Simulation summary

Formula, Symmetry, Case, Theory, Remark, Result
diamond-cubic Ge, Fd-3m, "B on Ge's site next to a vacancy of Ge, net spin 0 μB at charge -1 and 1 μB at charge -2", HSE06, the spin is unsure; the pair isn't bound at some charges; depends on the cell's size, configuration-coordinate difference ΔQ between the q = -1 and q = -2 equilibrium geometries 2.75 amu^½ Å; largest atomic displacement between the -1 and -2 charge states 0.13 angstrom
cubic diamond (carbon), -, "V_C–Mg_C, net spin 0 μB at charge 0 and 1 μB at charge -1, in a metastable form at charge -1", DD-r²SCAN, may be a broken-symmetry spin state, configuration-coordinate difference ΔQ between the q = 0 and q = -1 equilibrium geometries 0.49 amu^½ Å; largest atomic displacement between the 0 and -1 charge states 0.06 angstrom
cubic gallium arsenide, -, "V_Ga–Zn_Ga, net spin 0 μB at charge -2 and 1 μB at charge -3", r2SCAN, the same atoms are lower as another defect; the spin is unsure; the pair isn't bound at some charges, configuration-coordinate difference ΔQ between the q = -2 and q = -3 equilibrium geometries 1.94 amu^½ Å; largest atomic displacement between the -2 and -3 charge states 0.12 angstrom
beta-gallium oxide, "C2/m, no. 12", "point defect Rh_Ga, on the Ga site with 6 O neighbours at a mean 2.00 Å, net spin 1 μB at charge +1 and 0 μB at charge 0", DD-r²SCAN, -, configuration-coordinate difference ΔQ between the q = +1 and q = 0 equilibrium geometries 1.22 amu^½ Å; largest atomic displacement between the +1 and 0 charge states 0.08 angstrom
interstitial oxygen near the interface of SiO2 with Si0.75Ge0.25(001) pseudomorphically strained to Si, -, "3.7 Å into the amorphous SiO2 from interface 2, bonded to 1 O + 1 Si at charge 0, bonded to 2 Si at charge -2", HSE06, one site in one model; one charge is only metastable; its depth differs with its charge; this method missed its lab check; includes rebonding, configuration-coordinate difference ΔQ between the 0 and -1 charge states 15.1 amu^½ Å
wurtzite aluminum nitride, -, "vanadium replacing Al, net spin 2 μB at charge 0 and 3 μB at charge -1", r2SCAN, -, configuration-coordinate difference ΔQ between the q = 0 and q = -1 equilibrium geometries 0.86 amu^½ Å; largest atomic displacement between the 0 and -1 charge states 0.10 angstrom
rutile tin dioxide, -, "point defect V_Sn, net spin 0 μB at charge 0 and 1 μB at charge -1, in a metastable form at charge 0", HISS, the same atoms are lower as another defect, configuration-coordinate difference ΔQ between the q = 0 and q = -1 equilibrium geometries 6.40 amu^½ Å; largest atomic displacement between the 0 and -1 charge states 1.01 angstrom
4H-SiC, P63mc, "F on C's site next to interstitial F, on the quasi-cubic site of C, net spin 1 μB at charge +1 and 0 μB at charge 0", r2SCAN, -, configuration-coordinate difference ΔQ between the q = +1 and q = 0 equilibrium geometries 0.40 amu^½ Å; largest atomic displacement between the +1 and 0 charge states 0.03 angstrom
C-type scandium oxide, -, "point defect Mg_Sc, on the Sc site with 6 O neighbours at a mean 2.12 Å, net spin 1 μB at charge 0 and 0 μB at charge -1, in a metastable form at charge -1", HSE06, the same atoms are lower as another defect, configuration-coordinate difference ΔQ between the q = 0 and q = -1 equilibrium geometries 2.15 amu^½ Å; largest atomic displacement between the 0 and -1 charge states 0.22 angstrom
IGZO (InGaZnO4), "P2/m, no. 10", "N_O–Mg_Zn, with its cations ordered, on the O site with 2 Ga + 2 Zn neighbours at a mean 2.03 Å, net spin 1 μB at charge +2 and 0 μB at charge +1, in a metastable form at charge +2", HISS, one charge is never the lowest (negative U); the pair isn't bound at some charges, configuration-coordinate difference ΔQ between the q = +2 and q = +1 equilibrium geometries 2.99 amu^½ Å; largest atomic displacement between the +2 and +1 charge states 0.21 angstrom
monoclinic zirconia, -, "point defect Pt_Zr, net spin 1 μB at charge -1 and 0 μB at charge -2, in a metastable form at charge -1", HISS, one charge is never the lowest (negative U), configuration-coordinate difference ΔQ between the q = -1 and q = -2 equilibrium geometries 2.98 amu^½ Å; largest atomic displacement between the -1 and -2 charge states 0.18 angstrom
Ga vacancy near the HfO2/GaN(0001) interface, -, "0.9 Å into the GaN from interface 1, the Ga face, (0001), of GaN against HfO2, at a site bonded to 3 N + 1 O", HSE06, one site in one model; the defect moves or rebonds away from this site; includes a wider rearrangement of the stack; not converged with the cell's size; this method missed its lab check; includes rebonding, configuration-coordinate difference ΔQ between the +1 and -2 charge states 33.5 amu^½ Å
wurtzite GaN, P63mc, "As on N's site next to As on N's site, net spin 0 μB at charge +2 and 1 μB at charge +1", HISS, -, configuration-coordinate difference ΔQ between the q = +2 and q = +1 equilibrium geometries 3.91 amu^½ Å; largest atomic displacement between the +2 and +1 charge states 0.26 angstrom
Ga_Hf defect near the interface between amorphous HfO2 and the amorphous In3GaZn2O8 beneath it, -, "0.1 Å into the amorphous In3GaZn2O8 from interface 1, at a site bonded to 6 O", HSE06, one site in one model; a metastable level; the glass itself may hold the carrier; involves a charge at which the stack's own anions bond to each other; this method missed its lab check; includes rebonding, configuration-coordinate difference ΔQ between the +1 and 0 charge states 5.2 amu^½ Å
quartz (silica), "P3221, no. 154", "C_O–As_Si, net spin 0 μB at charge -1 and 1 μB at charge -2, in a metastable form at charge -1", HISS, it has rearranged away from the named sites; one charge is never the lowest (negative U); the pair isn't bound at some charges, configuration-coordinate difference ΔQ between the q = -1 and q = -2 equilibrium geometries 5.56 amu^½ Å; largest atomic displacement between the -1 and -2 charge states 0.47 angstrom
corundum (alumina), -, "point defect Ge_Al, net spin 1 μB at charge -2 and 0 μB at charge -3", HISS, one charge is never the lowest (negative U), configuration-coordinate difference ΔQ between the q = -2 and q = -3 equilibrium geometries 3.64 amu^½ Å; largest atomic displacement between the -2 and -3 charge states 0.62 angstrom